{"compound": "iPr-amd adsorbed on Al-terminated NiAl(100)", "system": "iPr-amd: N,N'-diisopropylacetamidinate", "method": "RPBE//rev-vdW-DF2", "remark": "the same calculation in rev-vdW-DF2 missed its lab check", "E_f [CH4(g)/NH3(g)/H2(g) reference] [eV]": 7.09}
{"compound": "amorphous InGaO_x (In/Ga = 2/1)", "system": "O atom (bonded to 2 In and 2 Ga; 3.42 Å from the defect) at interstitial H (charge -1; as a hydroxyl; nearest metals In at 2.4 Å, In at 2.5 Å, In at 2.5 Å, In at 2.9 Å and Ga at 3.2 Å)", "method": "r2SCAN", "remark": "not checked against measurements; a learned potential made the glass; it may ionize in a larger cell; metals trap two of the electrons, and in HSE06 such forms are almost never as stable as charge +1; includes a lasting rearrangement of the glass; without the cell's charged background, about 0.2 eV higher per unit of positive charge; with the core hole its sign may differ", "initial-state ΔBE(O 1s) vs. the O mean in the defect-free film [eV]": 0.33, "change in the atom's initial-state O 1s binding energy on introducing the defect [eV]": -0.05}
{"compound": "zinc-blende AlAs", "space_group": "F-43m", "system": "interstitial Zn, in the lowest form on its migration path", "method": "r2SCAN", "remark": "a rival form or path lies close; not checked against measurements", "elastic dipole P at charge 0, with Pij = P δij (positive for expansion of the host) [eV]": 6.0}
{"compound": "α-aluminium oxide", "system": "substitutional Si impurity at the Al site adjacent to a substitutional Ca impurity at the Al site (Si_Al–Ca_Al), charge +2, spin 1, about C1 symmetry, nucleus: O with 4 Al at 1.88 to 2.15 Å and 1 O at 2.13 Å, 7.14 Å from the atom with the most spin", "method": "r2SCAN on HSE06 geometries", "electric quadrupole interaction constant eQV_zz/h of O-17 [MHz]": -7.39, "Voronoi spin population of the atom [electrons]": 0.444}